| compound | case | functional | remark | ΔE_mix vs. isostructural 2D NbSSe and 2D NbSTe [meV atom⁻¹] |
|---|---|---|---|---|
| Nb3S3SeTe2 | nanosheet | r2SCAN | doubtful: the cell and its end members may not have kept one structure | -2.381 |
| Nb4S4SeTe3 | nanosheet | PBEsol | - | 2.518 |